Computed values

When La4BiSbO4 (space group Cmmm) is calculated with SevenNet-l3i5 (machine-learned potential), the enthalpy of formation is -2.72 eV atom⁻¹.

When MnVF6 (space group R-3) is calculated with DFT-HSE06 (remark: doubtful: it relaxed to a cell whose proportions differ from the given one's by over 8%), the enthalpy of formation is -3.08 eV atom⁻¹.

We ran DFT-r2SCAN on MnCrB2 (space group Amm2) and found that its enthalpy of formation is -0.44 eV atom⁻¹.

We ran DFT-HSE06 on ordered Hf0.75Zr1.25S (space group Cm) and found that its enthalpy of formation is -1.21 eV atom⁻¹.

When Hf2ZrTi3N6 (space group C2/m) is calculated with DFT-r2SCAN, the enthalpy of formation is -1.89 eV atom⁻¹.

When MgGa2Se2Te2 (space group C2) is calculated with PET-OMAD-S (machine-learned potential), the enthalpy of formation is -0.59 eV atom⁻¹.

When half-Heusler ZrRuTe is calculated with PET-OMat-S (machine-learned potential), the enthalpy of formation is -0.68 eV atom⁻¹.

When InGaSbP (space group P4/nmm) is calculated with DFT-PBEsol, the enthalpy of formation is 0.05 eV atom⁻¹.

We ran DFT-PBEsol on HfZr2TiN4 (space group Pmm2) and found that its enthalpy of formation is -1.88 eV atom⁻¹.

We ran r2SCAN+SOC on Cs2Pb2I3Cl2Br (space group Amm2) and found that its enthalpy of formation is -1.46 eV atom⁻¹.

When HfMoSe2Te2 (space group P3m1) is calculated with rVV10, the enthalpy of formation is -0.54 eV atom⁻¹.

When SrZn2Bi2 (space group P-3m1) is calculated with r2SCAN+SOC, the enthalpy of formation is -0.39 eV atom⁻¹.

We ran DFT-r2SCAN on VTaP2 (space group P-3m1) and found that its enthalpy of formation is -0.90 eV atom⁻¹.

We ran DFT-r2SCAN on LaAg4Ga2 (space group I4/mmm) and found that its enthalpy of formation is -0.20 eV atom⁻¹.

When Hf3Zr5Al4 (space group Cm) is calculated with BEEF-vdW, the enthalpy of formation is -0.22 eV atom⁻¹.

We ran DFT-r2SCAN on SrK2S2 (space group P-3m1) (remark: doubtful: it includes the strain energy of another functional's geometry) and found that its enthalpy of formation is -1.66 eV atom⁻¹.